First-principles data

formula & space group & method & remark & result \\
\hline
Er2UO6 & Immm & DFT (r2SCAN) & 4f levels left out & E_form (SOC) -3.812 eV/atom \\
La6Sn2C & Fm-3m & DFT (r2SCAN) & - & E_form (SOC) -0.582 eV/atom; total DOS at the Fermi energy calculated with SOC 0.71 per eV per atom \\
Nd2US5 & Pnma & DFT (r2SCAN) & 4f levels left out & E_form (SOC) -2.214 eV/atom \\
TbNpPo4 & Imm2 & r²SCAN+rVV10 & 4f levels left out & E_form (SOC) -0.897 eV/atom \\
SrTmNpO6 & P-31c & DFT (r2SCAN) & 4f levels left out & E_form (SOC) -3.261 eV/atom \\
Cs2Nd2US6 & C2/m & r²SCAN+rVV10 & 4f levels left out & E_form (SOC) -2.040 eV/atom \\
Ba2DyPaS6 & P2_1/c & r²SCAN+rVV10 & 4f levels left out & E_form (SOC) -2.324 eV/atom \\
K3Tm3US8 & R-3m & r²SCAN+rVV10 & 4f levels left out & E_form (SOC) -2.107 eV/atom \\
K3Tm3NpS8 & R-3m & r²SCAN+rVV10 & 4f levels left out & E_form (SOC) -2.120 eV/atom \\
CePdPb & P-62m & DFT (r2SCAN) & - & E_form (SOC) -0.792 eV/atom; total DOS at the Fermi energy calculated with SOC 0.40 per eV per atom \\
TmAcWO6 & P312 & DFT (r2SCAN) & 4f levels left out & E_form (SOC) -3.258 eV/atom \\
LaScSb & I4/mmm & r²SCAN+rVV10 & - & E_form (SOC) -1.048 eV/atom; total DOS at the Fermi energy calculated with SOC 0.71 per eV per atom \\
Rb2Pm2US6 & C2/m & r²SCAN+rVV10 & 4f levels left out & E_form (SOC) -2.036 eV/atom \\
BaNdNpO6 & P-31c & DFT (r2SCAN) & 4f levels left out & E_form (SOC) -3.158 eV/atom \\